| Compound | System | Theory | Remark | Initial-state O 1s core-level shift (CLS) from the mean O binding energy in the defect-free film [eV] | Initial-state contribution to the O 1s binding energy shift, referenced to the same atom with no defect present [eV] |
|---|---|---|---|---|---|
| amorphous InGaZnO₄ | O atom (bonded to 4 Zn; 3.94 Å from the defect) at interstitial H (charge +1; as a hydroxyl; nearest metals Zn at 2.4 Å, Ga at 2.5 Å, In at 2.8 Å, In at 2.9 Å and Zn at 2.9 Å) | DFT-r2SCAN | not checked against measurements; a learned potential made the glass; includes a lasting rearrangement of the glass; without the cell's charged background, about 0.2 eV higher per unit of positive charge; with the core hole its sign may differ | -0.12 | 0.08 |